Simulation summary

PbGe (Pmma), on the lattice of SnGe
functional: HSE06
near-Fermi-level density of states (DOS, window half-width ≈ 0.2 eV): 0.136 states/eV per atom

Hf3RuZn2 (P4/mmm, no. 123)
functional: PET-OMAD-S (machine-learned potential)
shear modulus (VRH average): 55.30 GPa
Young's modulus E in the Hill approximation: 145.9 GPa
C11: 194.0 GPa
C12: 105.3 GPa
C13: 113.9 GPa
C33: 159.0 GPa

AgCu2AsTe4 (I-42m)
functional: PBEsol
minimum optical phonon frequency ω_min at the Γ point (imaginary modes negative): 37.30 cm⁻¹
mean κ_lat (T = 300 K): 3.009 W m-1 K-1
κ_ph(300 K) perpendicular to the c axis: 3.266 W m-1 K-1
c-axis phonon thermal conductivity κ_ph at room temperature: 2.493 W m-1 K-1
directionally averaged lattice thermal conductivity at room temperature without isotope scattering: 3.035 W m-1 K-1

Zn2Y2Cu2As3P (Cm, no. 8), -2% (001) biaxial strain
functional: r2SCAN
unit-cell parameter a: 14.76 Å
lattice constant b: 3.980 Å
c-axis length: 7.077 Å
ρ_calc: 6.153 g/cm^3
mean nearest-neighbour distance: 2.514 Å
minimum first-shell coordination distance d_min of Y: 2.811 Å

Rb2K2HgP2 (R-3m, no. 166)
functional: PBEsol
C13: 9.17 GPa
C33: 41.05 GPa
C44: 5.12 GPa
isotropic Poisson ratio (VRH): 0.301
aggregate compressional wave velocity V_P: 2.899 km/s
speed of sound (shear waves, polycrystal): 1.547 km/s

ScTi2InN (P4/mmm, no. 123)
functional: HSE06
theoretical E_gap: 0.00 eV

Ga3Al2BAs6 (P3m1, no. 156), +0.8% (0001) biaxial strain
functional: r2SCAN
minimum optical phonon frequency ω_min at the Γ point (imaginary modes negative): 43.79 cm⁻¹

TiGe (Pnma)
functional: r2SCAN
remark: doubtful
λ: 0.108
electron mean free path at room temperature: 15.29 nm